DFT results

We ran DFT-r2SCAN on NaPSe₂ (R3m, #160) and found that its volume is 22 Å³/atom.